First-principles data

According to DFT (PBE), Cu [Fm-3m] has a bulk elastic modulus of 142 GPa. Experimentally, it has a bulk modulus of 138 GPa (fcc).

At the PET-OMat-S (machine-learned potential) level, ScIn3Ga2N6 [Cm] shows a bulk elastic modulus of 132 GPa.

According to MACE-MPA-0 (machine-learned potential), IrAgRuAl9 [P4mm] has a bulk elastic modulus of 128 GPa.

According to PET-OMat-S (machine-learned potential), anti-Ruddlesden-Popper Ca4P2O (lattice parameters set to Ca4As2O values) has a bulk elastic modulus of 51 GPa.

According to DFT-LDA, Li5AlN2Te [P4/mmm] has a bulk elastic modulus of 48 GPa.

At the PET-OMat-S (machine-learned potential) level, orthorhombic MnFeCo2Ni4 [Pmm2] shows a bulk elastic modulus of 175 GPa.

According to PET-OMat-S (machine-learned potential), orthorhombic In2B2P3Sb [Amm2] (remark: doubtful: it relaxed to a cell whose proportions differ from the given one's by over 8%) has a bulk elastic modulus of 74 GPa.

At the DFT (PBE) level, hexagonal Li3As [P6/mmm] shows a bulk elastic modulus of 26 GPa.

According to MACE-MPA-0 (machine-learned potential), tetragonal RuCo2NiSi8 [P4/mmm] has a bulk elastic modulus of 177 GPa.

According to DFT-LDA, tetragonal CaCdHg6S8 [P-42m] has a bulk elastic modulus of 62 GPa.

According to PET-MAD-S 1.6 (machine-learned potential), monoclinic ZrMo3N4 [P2/m] has a bulk elastic modulus of 278 GPa.

According to r2SCAN meta-GGA, cubic BaTiO3 [Pm-3m] (lattice parameters set to SrTiO3 values) has a bulk elastic modulus of 245 GPa. When unstrained BaTiO3 (cubic perovskite, Pm-3m) is measured, the bulk modulus is 200 GPa.

According to EAM (force field), Fe9CoPtPd [Pm] has a bulk elastic modulus of 197 GPa.

According to PET-OMat-S (machine-learned potential), monoclinic Sr3Mg3N4 [P2/m] (lattice parameters set to Ca3Mg3N4 values) has a bulk elastic modulus of 111 GPa.

According to SevenNet-0 (machine-learned potential), hexagonal ZrSiC2 [P6_3mc] has a bulk elastic modulus of 193 GPa.

According to PBE+D3(BJ), hexagonal ReSSe [P6_3mc] has a bulk elastic modulus of 55 GPa.